First-principles data

V3RuN (space group Pm-3m) by PBEsol → bulk modulus 274 GPa
Cr₃Si (space group Fm3̄m, #225) by PBEsol → lowest optical phonon at the zone centre (negative if imaginary) 186.1 cm⁻¹
CdZn₃Be₂Se₂S₂Te₂ (space group P1, #1) by HSE06 → volume 22 Å³/atom
AlGaTlP₃ (space group P3m1, #156) by MACE-MPA-0 (machine-learned potential) → volume 23 Å³/atom
InCa₂KCl₆ (space group R3, #146) by LDA → volume 27 Å³/atom
ZnCd₂SnO₄ (space group Imma, #74) by PBEsol → energy of formation -1.0 eV/atom
SnIn₃ (space group I4/mmm, #139) by r2SCAN → mean Fermi velocity 12.52 10⁵ m/s, Drude plasma energy (mean over directions) 9.607 eV, Drude plasma energy (in the basal plane) 9.313 eV, Drude plasma energy (along c) 10.17 eV, resistivity times mean free path, ρλ (mean over directions) 7.902 10⁻¹⁶ Ω m², resistivity times mean free path, ρλ (in the basal plane) 8.278 10⁻¹⁶ Ω m²
MnCo2Al (space group Fm-3m), +2.4% biaxial strain in the (111) plane by r2SCAN → lattice constant a 5.737 Å, density 7.032 g/cm³, mean distance to the nearest neighbour 2.431 Å, shortest distance from Al to its first shell of neighbours 2.431 Å, longest distance from Al to its first shell of neighbours 2.502 Å, strain normal to the (111) plane -0.814 %; vs experimental value: unstrained MnCo2Al (Heusler, Fm-3m): a = 5.749 Å